Calculated properties

1. bare GaAs(110), surface Ga atom (bonded to 3 As, and to N of the adsorbate; 0.2 Å below the adsorbate-free surface's top heavy atom) beside intact adsorbed SiMe2(NMe2)2, coverage 0.74 per nm²: PBEsol ΔSCF on r2SCAN+rVV10 geometries (remark: its lab check passed, but had no case like this) Ga 2p3/2 core-level shift with respect to the substrate line 0.08 eV
2. bare (010) β-Ga2O3, surface Ga atom (bonded to 3 O, and to O of the adsorbate; 0.2 Å below the adsorbate-free surface's top heavy atom; one of 2 alike) beside intact adsorbed Mo(CO)6, coverage 0.73 per nm²: PBEsol ΔSCF on r2SCAN+rVV10 geometries (remark: its lab check passed, but had no case like this; the surface is metastable, as it has a lower form) Ga 2p3/2 core-level shift with respect to the substrate line 0.01 eV